First-principles data

When Ag2HgSiSe3S (Cm) is calculated with r2SCAN, the powder d is 60.6 pm/V, the largest d with pump and harmonic polarised alike is 123 pm/V and the Miller ratio is 0.169 pm/V.
When n-type carriers in BaSb2 (P2_1/m) is calculated with r2SCAN+SOC (remark: The undoped crystal's own electrons and holes change the coefficient by 10 μV/K or more up to 10²⁰ per cm³ at 300 K, up to 10²⁰ at 600 K and up to 10²¹ at 900 K, and the second set's often at heavier doping and lower temperature too. Those values hang on the overlap, and on giving electrons and holes the same relaxation time. r2SCAN can close a real gap), the highest power factor over relaxation time (300 K) is 9.9 ×10¹⁰ W/(m K² s), the highest power factor over relaxation time (600 K) is 33 ×10¹⁰ W/(m K² s) and the highest power factor over relaxation time (900 K) is 54 ×10¹⁰ W/(m K² s).
When YRu2P2 (I4/mmm) is calculated with r2SCAN, the electron phonon coupling lambda is 0.40, the three lowest branches share of lambda is 27 %, the superconducting temperature is 0.39 K, the superconducting temperature anisotropic is 0.51 K, the superconducting temperature by McMillan's formula is 0.45 K and the superconducting temperature by Allen and Dynes formula is 0.46 K.
When Ta4N5 (I4/m) (temperature: 300 K) is calculated with r2SCAN, the frequency below which heat is carried (50%) is 84 cm-1 and the frequency below which heat is carried (90%) is 158 cm-1.
When pyrite-type MgSe2 (Pa-3) (temperature: 600 K) is calculated with r2SCAN, the frequency below which heat is carried (50%) is 64 cm-1 and the frequency below which heat is carried (90%) is 104 cm-1.
When BaSrSn (Pnma) is calculated with r2SCAN, the rms displacement along one axis at 0 K (Ba) is 0.047 Å, the rms displacement along one axis at 0 K (Sr) is 0.048 Å and the rms displacement along one axis at 0 K (Sn) is 0.044 Å.
When SrMg2Bi2 (P-3m1) is calculated with HSE06+SOC, the undoped conductivity over relaxation time (a, 300 K) is 5.2e-05 ×10¹⁸ per Ω m s, the undoped conductivity over relaxation time (a, 600 K) is 0.020 ×10¹⁸ per Ω m s, the undoped conductivity over relaxation time (a, 900 K) is 0.25 ×10¹⁸ per Ω m s, the undoped conductivity over relaxation time (c, 300 K) is 5.7e-05 ×10¹⁸ per Ω m s, the undoped conductivity over relaxation time (c, 600 K) is 0.015 ×10¹⁸ per Ω m s and the undoped conductivity over relaxation time (c, 900 K) is 0.16 ×10¹⁸ per Ω m s.
When Li3RhH4 (Cmcm) is calculated with r2SCAN (remark: without LO-TO splitting), the top optical phonon is 1909 cm⁻¹.
We ran r2SCAN on SrYBS4 (P21/m) (remark: has imaginary modes) and found that its electronic permittivity is 5.36, its refractive index is 2.31, its birefringence is 0.121, its reflectance below the gap is 0.157, its electronic polarisability is 20.8 Å³ per formula unit and its highest polar longitudinal frequency is 666 cm-1.
When CaMoSiO5 (C2/c) is calculated with r2SCAN+U, the highest phonon frequency is 1005 cm-1, the highest longitudinal phonon frequency at gamma is 994 cm-1, the mean phonon frequency is 417 cm-1, the Debye temperature of the mean phonon frequency is 800 K, the widest phonon gap is 113 cm-1 and the zero point energy is 77.6 meV/atom.
When barium dodecahydro-closo-dodecaborate (P31c) (temperature: 600 K) is calculated with r2SCAN, the frequency below which heat is carried in 100 nm grains (50%) is 43 cm-1 and the frequency below which heat is carried in 100 nm grains (90%) is 76 cm-1.
When Ba2SrAl2As4 (C2/m) is calculated with HSE06+SOC, the undoped carriers of each sign (600 K) is 3.1e+16 per cm³ and the undoped carriers of each sign (900 K) is 7.2e+17 per cm³.